DFT results

## MgCdS2 (No. 38)
hybrid DFT (HSE06) results
calculated minimum direct band gap: 2.902 eV
Voigt–Reuss–Hill shear modulus: 12.64 GPa
modulus of elasticity (Hill average): 33.30 GPa
Voigt-Reuss-Hill Poisson ratio ν_VRH: 0.317
vL (polycrystal): 3.820 km/s
transverse wave speed cT in a polycrystalline solid: 1.976 km/s

## Y3TiN (No. 221)
SevenNet-l3i5 (machine-learned potential) results
Voigt–Reuss–Hill shear modulus: 31.09 GPa
modulus of elasticity (Hill average): 82.86 GPa
elastic tensor component C11: 134.4 GPa
elastic tensor component C12: 56.61 GPa
elastic tensor component C44: 26.74 GPa
Voigt-Reuss-Hill Poisson ratio ν_VRH: 0.333

## Cs2LiVI6 (P-3m1), +3% uniaxial strain along [0001]
hybrid DFT (HSE06) results
magnetic moment per atom: 0.20 μB per atom

## In7GaSe4S4 (No. 156), at 1 GPa
HSE06+D3 results
calculated minimum direct band gap: 1.411 eV

## Na3Mn2BiO6 (C2/m), at 10 GPa
DFT (r2SCAN) results
magnetic moment per atom: 0.00 μB per atom

## Zr2Ti2W3N7 (No. 160)
PET-OMat-S (machine-learned potential) results
remark: without LO-TO splitting
highest-frequency Γ mode without LO–TO splitting: 569 cm-1

## Ni11Si5 (No. 221)
MACE-MPA-0 (machine-learned potential) results
elastic tensor component C11: 189.8 GPa
elastic tensor component C12: 207.9 GPa
elastic tensor component C44: 113.4 GPa

## Hg4SrAs2 (No. 166), uniaxial strain ∥ [11-20]: -2.4%
DFT (r2SCAN) results
mean transverse normal strain: 1.109 %

## Sc2BiSe (No. 160)
PET-MAD-S 1.6 (machine-learned potential) results
E_f: -1.27 eV atom⁻¹

## Cr7Ge (No. 139)
PET-OMat-S (machine-learned potential) results
E_f: 0.01 eV atom⁻¹

## Ga6O (No. 166)
MACE-MPA-0 (machine-learned potential) results
elastic tensor component C44: 16.93 GPa
Voigt-Reuss-Hill Poisson ratio ν_VRH: 0.281
vL (polycrystal): 3.777 km/s
transverse wave speed cT in a polycrystalline solid: 2.086 km/s
Debye temperature ΘD from the average sound velocity: 249.9 K

## Zr4TaN4 (I4/m), +3% biaxial strain in the (001) plane
BEEF-vdW results
mean density of states in a window of roughly ±0.2 eV centred on EF: 0.405 states/eV per atom
elastic strain energy: 35.88 meV/atom
mean in-plane stress (negative in compression): 13.65 GPa

## Rb2TlAs (No. 38)
SevenNet-0 (machine-learned potential) results
lowest zone-centre optic mode frequency (negative when imaginary): 34.39 cm-1

## Ti5Co4Pt (No. 123)
PET-OMat-S (machine-learned potential) results
E_f: -0.48 eV atom⁻¹

## CsNdO2 (No. 166)
DFT-PBEsol results
magnetic moment per atom: 0.75 μB per atom

## K3NaAg2SbBi (No. 44)
MN12-SX results
calculated bandgap energy: 1.36 eV

## Tl5Br4I (No. 12), biaxially strained by +3% in the (001) plane, cell otherwise fixed
DFT (r2SCAN) results
remark: doubtful
mh* (harmonic average over directions): 0.494 m₀

## C4H12Br4CuN2 (No. 15)
HSE06+D3 results
remark: without LO-TO splitting
highest-frequency Γ mode without LO–TO splitting: 3308 cm-1

## V2S3Se (P3m1)
r²SCAN+D3(BJ) results
E_f: -1.03 eV atom⁻¹

## CrRhGa (No. 156)
r²SCAN+SOC results
calculated bandgap energy: 0.00 eV

## NbPt4SSe9 (No. 156)
hybrid DFT (HSE06) results
remark: doubtful: it includes the strain energy of another functional's geometry
E_f: -0.57 eV atom⁻¹

## Y2O3 (yttrium oxide) (No. 61), in the In2O3 lattice
DFT (r2SCAN) results
static relative permittivity: 14.2
experiment: unstrained Y2O3 (Ia-3): static permittivity = 15 (approximate value)

## SnGe2S3 (No. 11)
r²SCAN+rVV10 results
remark: doubtful: the gap is so narrow that the bands may be inverted
mh* (harmonic average over directions): 0.242 m₀

## In2Ga3P5 (Cm), +1.2% uniaxial strain along [010]
DFT (r2SCAN) results
mh* (harmonic average over directions): 0.209 m₀
elastic strain energy: 1.150 meV/atom
σ (uniaxial, tension positive): 1.421 GPa